| compound | case | functional | remark | adsorption energy (negative if bound) [eV] |
|---|---|---|---|---|
| Ti(C5Me5)(OMe)3 adsorbed on α-cristobalite SiO2(101) with 4.9 single silanols per nm² | coverage 0.61 per nm², intact | r²SCAN+rVV10 | this method missed its lab check | -1.30 |
| Si(100)-(2×1) with one Br on each dimer atom and adsorbed SiH$_4$ | molecular adsorption, coverage 0.85 nm⁻² | rev-vdW-DF2//r²SCAN+rVV10 | not checked against measurements | -0.14 |